Calculated properties

ScOs2 (No. 227), compare: structure
functional: PBEsol against the same structure
PBEsol total energy minus that of the lower structure in the attempt's report: 70 meV/atom

magnesium bichromate (No. 5), element: Li
functional: DFT (r2SCAN)
average Li binding energy at interstitial sites: 3.18 eV per atom
average Li insertion potential vs. Li metal: 3.18 V
volume expansion upon Li insertion: -1.5 %
energy of the Li-filled structure relative to competing phases: 84 meV/atom
average lithium insertion voltage: 3.18 V

Fe8Si3O16 (P1)
functional: r2SCAN+U
volume: 10 Å³/atom

KCo2Sb2 (No. 139)
functional: DFT (r2SCAN)
largest atomic magnetic moment: 1.78 μB
spontaneous magnetization: 0.38 T

Th7Rh3 (P63mc)
functional: DFT (r2SCAN)
volumetric mass density: 11.76 g/cm^3
formation energy ΔEcp relative to the most competing phases: -9 meV/atom
cohesion energy: 6.40 eV per atom
density of states at the Fermi level: 1.04 per eV per atom
expt.: density 11.5 g/cm³ (D10_2, pycnometry)

CrVBr4 (C2/c), transition: Néel
functional: r2SCAN+U+rVV10 fit to orders
θCW (fit to energies of magnetic configurations): -40 K
spin-wave bandwidth from exchange constants fitted to magnetic orderings: 16 meV
magnon velocity from energy mapping: 3.5 km/s

Li2MgSn (No. 225)
functional: DFT-PBE
volume: 19 Å³/atom

ZnGeTeO6 (P312)
functional: DFT (r2SCAN)
volume: 11 Å³/atom

GdTaC2 (No. 166)
functional: DFT (r2SCAN)
volume: 13 Å³/atom

Nb2AsN (No. 194)
functional: DFT-PBE
shear modulus: 77 GPa
Young's modulus: 206 GPa

tungsten(VI) oxytetrabromide (No. 79)
functional: an optimally tuned hybrid (PBE-based)
short-range HFX fraction αSR (tuned): 30.1 %
⟨r²⟩ − ⟨r⟩² of the Wannier function used for tuning: 2.10 Å²

MnTc2N3 (No. 123)
functional: DFT (r2SCAN)
largest atomic magnetic moment: 2.83 μB
spontaneous magnetization: 0.00 T
absolute spin polarisation at the Fermi level: 0.0 %
FM stabilisation energy against the most favourable competing order: -9 meV per magnetic atom

CaPbTi2O6 (No. 99)
functional: DFT (r2SCAN)
incompressibility: 85 GPa

Li4FeH6 (Im-3m)
functional: DFT (r2SCAN)
volumetric mass density: 1.58 g/cm^3
formation energy ΔEcp relative to the most competing phases: 11 meV/atom
cohesion energy: 2.66 eV per atom

RbLa3Au2O6 (No. 166)
functional: hybrid DFT (HSE06)
calculated minimum direct band gap: 3.98 eV
volumetric mass density: 7.05 g/cm^3
formation energy ΔEcp relative to the most competing phases: 51 meV/atom

HfS3 (P21/m)
functional: hybrid DFT (HSE06)
calculated energy gap: 2.0 eV
expt.: optical gap 2.8 eV (ZrSe3 type, optical absorption)